Simulation summary

formula, symmetry, system, method, result
PrTiGe, "P4/nmm, no. 129", +1.6% biaxial strain in the (100) plane, SevenNet-l3i5 (machine-learned potential), "energy relative to the unstrained cell 3.355 meV/atom; mean in-plane stress, positive in tension 1.448 GPa"
Cu7Cd, Fm-3m, -0.75% uniaxial strain along [001], DFT-r2SCAN, volume 13 Å³ per atom